Calculated properties

r2SCAN+rVV10 gives a vacuum-separated Hf0.5Zr0.5O2 (001) slab containing 6 cation planes and constructed from the non-centrosymmetric orthorhombic structure (space group Pca2_1) (P along c, Hf and Zr in alternate planes, 1×2 periodicity, 2 OH⁻ on the positive polar surface and 2 H⁺ on the negative polar surface, doping 1 Mg_Hf and 1 V_O per 53 Å², dopant sites in the top cation layer of the positive polar surface) (remark: not checked against measurements; sensitive to the arrangement of H) a change on doping in the vacuum-level step (polarization's positive face minus polarization's negative face) of 0.34 eV.
PBEsol on r2SCAN+rVV10 geometries predicts that a vacuum-separated ZrO2 (001) slab containing 6 cation planes and constructed from the non-centrosymmetric orthorhombic structure (space group Pca2_1) (polarization along the c axis, 1×2 cell, 2 added OH⁻ ions on the positive face and 2 added H⁺ ions on the negative face, 1 La_Zr with 1 F_O in the 53 Å² cell, dopants in the outer cation layer of the negative polar surface) (remark: not checked against measurements; sensitive to the arrangement of H) has a change on doping in the vacuum-level step (polarization's positive face minus polarization's negative face) of -0.13 eV.
PBEsol on r2SCAN+rVV10 geometries predicts that a free-standing (001) film of 6 cation layers cut from monoclinic (P21/c) Hf0.5Zr0.5O2 (Hf and Zr in alternate planes, 2×1 cell, bare, doped with 1 Ce for Hf per 53 Å² cell, dopants in the middle layers) (remark: not checked against measurements; its sign can depend on which middle layer the dopants took) has a change on doping in the vacuum-level step (face with the higher vacuum level before doping minus face with the lower vacuum level before doping) of 0.01 eV.